{"compound": "Ca3SSe2", "space_group": "P-6m2", "method": "DFT (PBE)", "bulk modulus [GPa]": 50}
{"compound": "NbTaY2O8", "space_group": "P1", "method": "SevenNet-0 (machine-learned potential)", "bulk modulus [GPa]": 151}
{"compound": "SnSiGe2O8", "space_group": "Pmmm", "method": "rigid-ion Morse (force field)", "bulk modulus [GPa]": 269}
{"compound": "NaRb3F4", "space_group": "Pm-3m", "method": "DFT (PBEsol)", "bulk modulus [GPa]": 32}
{"compound": "Sn2PbSSe2", "space_group": "P-3m1", "method": "PET-OMat-S (machine-learned potential)", "bulk modulus [GPa]": 49}
{"compound": "Ba", "space_group": "Im-3m", "method": "DFT (PBE)", "bulk modulus [GPa]": 9, "lab value": "bulk modulus 10.3 GPa (bcc)"}
{"compound": "L12 AgPt3", "space_group": "Pm-3m", "method": "EAM (force field)", "bulk modulus [GPa]": 258}
{"compound": "Sb6STe8", "space_group": "C2/m", "method": "PET-OMat-S+D3(BJ) (machine-learned potential)", "bulk modulus [GPa]": 26}
{"compound": "Sr3Ba3P4O16", "space_group": "C2/m", "method": "SevenNet-0+D3(BJ) (machine-learned potential)", "bulk modulus [GPa]": 78}
{"compound": "SnMg4GeSi2O12", "space_group": "P1", "method": "SevenNet-l3i5 (machine-learned potential)", "bulk modulus [GPa]": 86}
{"compound": "Ga3Al3P4Sb2", "space_group": "Pmm2", "method": "DFT (PBEsol)", "bulk modulus [GPa]": 72}
{"compound": "Al2GaIn2P5", "space_group": "Cm", "method": "PET-OMAD-S (machine-learned potential)", "bulk modulus [GPa]": 74}